Computed values

According to DFT (r2SCAN), Th3HgC (Pm-3m) has a minimum thorium–carbon bond distance d_min of 2.54 Å and a minimum thorium–mercury bond distance d_min of 3.59 Å.